{"formula": "one Bi atom on free-standing monolayer 1H-MoTe2 with one Mo vacancy", "xc": "RPBE on r2SCAN+rVV10 geometries", "remark": "not checked against measurements; a trap on the path costs more to leave; leaving the opening costs more", "Eb for penetration through the sheet, from the landing site [eV]": 1.37}
{"formula": "one Cs atom on free-standing graphene with a six-atom hole (one ring) whose 6 rim atoms are replaced by N", "xc": "rev-vdW-DF2 on r2SCAN+rVV10 geometries", "remark": "not checked against measurements; leaving the opening costs more", "Eb for penetration through the sheet, from the landing site [eV]": 0.59}
{"formula": "In-Ga-Zn oxide (amorphous, 1:3:2 metal atomic ratio)", "case": "Ga atom (with a share of the trapped electrons; neighbours O at 1.87, 1.89 and 1.95 Å; nearest metal Zn at 2.57 Å; 1.38 Å from the defect) at an O vacancy (charge 0; the missing O was bonded to 1 In, 1 Ga and 2 Zn; nearest metals Ga at 1.4 Å, Zn at 1.4 Å, In at 2.5 Å, Zn at 2.7 Å and Zn at 3.4 Å)", "xc": "HSE06 on r2SCAN geometries", "remark": "such values missed their lab check; a learned potential made the glass", "⁷¹Ga quadrupole coupling constant (C_Q) [MHz]": -25.4, "asymmetry parameter η of the electric field gradient tensor": 0.44}
{"formula": "conversion of adsorbed CH2CHCHCH2 and adsorbed oxygen into adsorbed CH2CHCCH2 and adsorbed OH on Rh(111)", "xc": "r2SCAN+rVV10//rev-vdW-DF2", "remark": "not checked against measurements; the slab's lower magnetic state isn't used", "ΔEr (each adsorbed species calculated separately) [eV]": 0.23}
{"formula": "pair of neutral Ba and W atoms in vacuum", "case": "lowest-lying state found, classical elastic scattering, repulsive part of the interaction, vs. relative kinetic energy", "xc": "scalar-relativistic CCSD(T)", "remark": "not checked against measurements; less sure, as one determinant describes the pair poorly", "diffusion cross section at 100 eV [Å²]": 5.80, "diffusion cross section at 300 eV [Å²]": 3.79}
{"formula": "P3Ti4", "sg": "I-43d, #220", "case": "structure optimized with r2SCAN", "xc": "GGA-PBEsol", "areal ballistic conductance for transport normal to the (001) plane [×10¹⁵ S/m²]": 0.459, "areal ballistic conductance for transport normal to the (110) plane [×10¹⁵ S/m²]": 0.448, "areal ballistic conductance for transport normal to the (111) plane [×10¹⁵ S/m²]": 0.465}
{"formula": "gaseous di-sec-butylamine (HNsBu2)", "case": "C atom (bonded to 3 H and C; the 3rd highest in binding energy of 3 such; one of 2 alike), isolated gas-phase molecule", "xc": "r2SCAN ΔSCF on r2SCAN+rVV10 geometries", "binding energy Eb of the carbon 1s level with respect to the vacuum level on a scale anchored to one measured peak [eV]": 290.10, "C 1s CLS relative to C coordinated to 4 H in an isolated CH4 molecule [eV]": -0.74, "C 1s binding-energy shift excluding final-state relaxation, relative to C coordinated to 4 H in gaseous CH4 [eV]": 0.03, "screening term in ΔEB(C 1s) relative to C bound to 4 H in CH4(g) [eV]": -0.77}
{"formula": "In-Ga-Zn oxide (amorphous, 2:1:1 metal atomic ratio)", "case": "O atom (neighbours Zn at 1.91 Å (which has 3 O), Zn at 1.97 Å (4 O), In at 2.15 Å (5 O), Zn at 2.19 Å (5 O)), defect-free, melt-quenched sample 7", "xc": "HSE06 ΔSCF on r2SCAN geometries", "remark": "not checked against measurements; a learned potential made the glass", "oxygen 1s core-level binding energy minus its mean value in the film without defects [eV]": 0.17}
{"formula": "the reaction CH3O* → HCHO* + H* on Co/Si-terminated CoSi(100)", "xc": "rev-vdW-DF2", "d(C–H) at the transition state for the bond being cleaved [Å]": 1.65, "absolute value of the transition-state imaginary frequency, frozen slab [cm-1]": 745, "q_ads(TS), net Bader charge [e]": -0.96, "ΔE_ZPE‡ for the forward reaction [eV]": -0.15}
{"formula": "reaction Ir(EtCp)(cod)* → Ir(cod)* + (EtCp)* on Ir(111) precovered with 3.7 NH per nm²", "case": "1.61 nm² cell, cod: 1,5-cyclooctadiene", "xc": "r2SCAN+rVV10//rev-vdW-DF2", "remark": "the same calculation in rev-vdW-DF2 missed its lab check on clean surfaces' barriers; the search may have missed a lower arrangement of the layer; the saddle is mainly another motion than the bond's breaking; it binds differently on the clean surface; the clean surface's value is doubtful", "TS energy shift, covered minus clean surface, gas-referenced [eV]": 0.73}
{"formula": "bare cubic TaN(100), distorted", "case": "reaction HfI4 → HfI3* + I*, A = 1.54 nm², P = 10 Pa", "xc": "transition-state theory on optB88-vdW//r2SCAN+rVV10", "remark": "r2SCAN+rVV10 missed its lab check on sticking probabilities; its electronic state is in doubt; the ideal slab's distortion is peculiar to this cell", "Arrhenius activation energy at 250 °C, relative to the adsorbed state [eV]": 0.67, "log10(k/s⁻¹) from the adsorbed state at 250 °C": 6.4}
{"formula": "B-decorated Σ3 (111)[1-10] STGB of BCC W", "case": "interstitial impurity, 2.87 impurity atoms per nm²", "xc": "PBEsol+SOC + Landauer transport", "remark": "the same calculation in r2SCAN missed its lab check on pure metals' clean boundaries; may not be converged", "impurity-induced excess boundary resistance (resistance × area) [fΩ m²]": -0.090, "specific resistance [fΩ m²]": 1.36, "average reflection probability R [%]": 51.8, "G/A (Landauer) [×10¹⁵ S/m²]": 0.3819}
{"formula": "H diffusion into the Al/Ir-terminated IrAl(110) surface", "case": "the most weakly bound atom of an adsorbed layer of 9.8 H atoms/nm² (5 per cell), with the others left on the surface, from its most stable site up to 2.15 Å deep to that 2.15 to 4.3 Å deep, no tunneling", "xc": "BEEF-vdW + harmonic transition-state theory on rescaled rev-vdW-DF2 geometries and vibrations", "remark": "not checked against measurements", "decadic logarithm of the 200 °C rate coefficient in s⁻¹": 5.4, "decadic logarithm of the 300 °C rate coefficient in s⁻¹": 6.8, "decadic logarithm of the 400 °C rate coefficient in s⁻¹": 7.8}
{"formula": "AlMe2Cl adsorbed on chlorinated rutile TiO2(110), with 2.6 terminal Cl and 2.6 bridging Cl per nm²", "case": "associative (non-dissociative) adsorption at 0.87 nm⁻²", "xc": "rev-vdW-DF2//r2SCAN+rVV10", "remark": "not checked against measurements; depends on the slab's thickness; counts from the monomer, though the vapour can be largely dimers; at best metastable, as a reacted form is lower in r2SCAN+rVV10", "adsorption energy, negative when adsorption is favourable [eV]": -1.45}
{"formula": "the aqueous cleavage of the Si-O bond of SiF3-OSiH3 (a cluster model of SiO2) by F⁻", "case": "3 further explicit waters, etchant at 1 mol/L, associative path", "xc": "LC-ωPBE-D3(BJ)/SMD//B3LYP-D4", "remark": "this method missed its lab check; no saddle was found, so a constrained structure stands in for it; in ωB97M-V/SMD it lies below a neighboring minimum, so is no barrier from that side", "Gibbs free energy of the first transition state (Si-F bond formation) relative to the separated reactants at 25 °C [kJ/mol]": 31.2}
{"formula": "TiBr4 adsorbed on bare Mo(110)", "case": "coverage 0.89 per nm², intact", "xc": "r2SCAN+rVV10", "remark": "partly dissociated, with a bond stretched by over 18%; at best metastable, as a reacted form is lower in r2SCAN+rVV10", "adsorbate net charge from Bader analysis [e]": -1.22, "change in surface work function due to the adsorbate [eV]": -0.61}
{"formula": "gas-phase dissociation 1,3-C4H6 → CH2CHCHCH + H", "case": "parent molecule: 1,3-butadiene", "xc": "PBE0-D3(BJ)//ωB97X-D3(BJ)", "remark": "not checked against measurements", "bond cleavage energy at 0 K [eV]": 4.61}
{"formula": "gaseous SiH(OMe)2", "case": "name: hydridodimethoxosilicon", "xc": "ωB97X-D3(BJ)", "net Hirshfeld charge on the Si atom [e]": 0.36, "Hirshfeld partial charge on the terminal hydrogen bound to the central silicon [e]": -0.07, "minimum Hirshfeld fragment charge q(OMe) of one methoxo ligand [e]": -0.15, "maximum methoxo ligand charge (Hirshfeld) [e]": -0.14, "Hirshfeld spin on Si": 0.70, "Hirshfeld spin population of the monatomic H ligand on the central Si": 0.09}
{"formula": "low-density amorphous InGaZnO4 (4.75 g/cm³)", "case": "O atom (bonded to 1 Ga and 2 Zn; 2.68 Å from the defect) at an O vacancy holding one H (charge -1; as H on metal; the missing O was bonded to 3 In; nearest metals In at 1.6 Å, In at 1.9 Å, In at 2.1 Å, Zn at 3.0 Å and Zn at 3.3 Å)", "xc": "r2SCAN meta-GGA", "remark": "such values missed their lab check; a learned potential made the glass; it may ionize in a larger cell; metals trap two of the electrons, and in HSE06 such forms are almost never as stable as charge +1; the sign means little, as η is near 1", "NQCC C_Q for ¹⁷O [MHz]": 4.62, "asymmetry parameter η of the electric field gradient tensor": 0.98}
{"formula": "thermal ALD of IrSi on Si-terminated IrSi(011) (b < a < c setting) using IrCl(CO)3 followed by SiH3Cl", "case": "doses: 10 Pa for 2 s then 100 Pa for 10 s, with 5 s purges", "xc": "a mean-field microkinetic model on optB88-vdW//rev-vdW-DF2 (worse than guessing on published processes)", "remark": "this model missed its lab check; growth from the precursor alone may be false; the model has no sink for the precursor's carbon, so any that stays limits growth; some by-products' volatility is assumed; no growth of IrSi, with solid C favoured; that may be false, as this functional puts deposition too far uphill; not yet steady", "net growth per cycle (GPC) of Ir at 100 °C [atoms/nm²]": 0.00, "net growth per cycle (GPC) of Si at 100 °C [atoms/nm²]": 0.024}
{"formula": "amorphous SiO2 with 4.1 F per nm²", "case": "reaction HfCp(NMe2)3 → Hf(C5H5)(NMe2)2* + NMe2* (opening one of the surface's Si-O bonds; HfCp(NMe2)3 = (cyclopentadienyl)tris(dimethylamido)hafnium), 1.45 nm² cell", "xc": "rev-vdW-DF2//r2SCAN+rVV10", "remark": "not checked against measurements; one patch of a glass that a learned potential made; the slab has a lower form", "ΔEr for forming the adsorbed products from the non-interacting reactants [eV]": -1.44}
{"formula": "gas-phase dissociation InMe(O2CH)⁺ → InMe⁺ + O2CH", "xc": "ωB97M-V//ωB97X-D3(BJ)", "remark": "not checked against measurements", "dissociation energy (T = 0 K) [eV]": 3.71}
{"formula": "8-formula-unit perovskite BaTiO3 cell containing 1 Sc and 1 Ta in place of Ti atoms", "case": "energetically most favorable arrangement found, stress-free monoclinic cell (Cm)", "xc": "DFT-LDA", "remark": "not checked against measurements", "computed energy gap [eV]": 1.95}
{"formula": "CH3C(CH3)O/Cu(111)", "xc": "RPBE//rev-vdW-DF2", "remark": "the same calculation in rev-vdW-DF2 missed its lab check", "surface binding energy of the adsorbate, Eb (negative if bound) [eV]": 0.22, "formation energy taking CH4(g), H2O(g) and H2(g) as reference states [eV]": 3.40}